At the r2SCAN+rVV10 level, radium americium sulfide (Ra2AmS6) (P42/nmc, #137) shows a hole mass (in the ab plane) of 0.82 m_e.
According to r2SCAN, barium magnesium platinum oxide (Ba3MgPtO6) (R-3c, #167) has a hole mass (in the ab plane) of 6.2 m_e and a hole mass (along c) of 1.8 m_e.
According to r2SCAN, AgGeLiO3 (Pnma, #62) has a hole mass (along b) of 0.70 m_e, a hole mass (along c) of 3.0 m_e and a hole mass (along a) of 20 m_e.
At the r2SCAN+rVV10 level, KLiSnSe2 (C2/m) shows a hole mass (at 7° from the normal to the bc plane) of 0.86 m_e, a hole mass (at 7° from c) of 1.5 m_e and a hole mass (along b) of 4.2 m_e.
At the r2SCAN level, scandium tin fluoride (ScSnF7) (P21, #4) shows a hole mass (along b) of 5.3 m_e and a hole mass (at 21° from a) of 43 m_e.
At the r2SCAN+rVV10 level, MgBr2·6H2O (C2/m) shows a hole mass (along b) of 1.8 m_e and a hole mass (along a) of 10 m_e.
According to r2SCAN, HO3PTl (P21/c, #14) has a hole mass (at 13° from the normal to the bc plane) of 1.3 m_e, a hole mass (at 13° from c) of 1.7 m_e and a hole mass (along b) of 4.3 m_e.
At the r2SCAN level, PbScO(AsO4) (C2/c) shows a hole mass (along b) of 0.95 m_e, a hole mass (at 9° from the normal to the ab plane) of 2.3 m_e and a hole mass (at 9° from a) of 3.7 m_e.
At the r2SCAN+rVV10 level, metatelluric acid (Pc, #7) shows a hole mass (along b) of 1.6 m_e, a hole mass (at 20° from c) of 3.6 m_e and a hole mass (at 20° from the normal to the bc plane) of 4.0 m_e.
According to r2SCAN+rVV10, Ba2(C2HO4)2(C2O4)·2H2O (P21/c, #14) has a hole mass (at 14° from c) of 4.5 m_e and a hole mass (at 14° from the normal to the bc plane) of 18 m_e.
According to r2SCAN+rVV10, potassium thulium neptunium sulfide (K3Tm3NpS8) (R-3m, #166) has a hole mass (in the ab plane) of 6.4 m_e.
According to r2SCAN+U, sodium magnesium iron fluoride (NaMgFeF6) (P321, #150) has a hole mass (in the ab plane) of 26 m_e.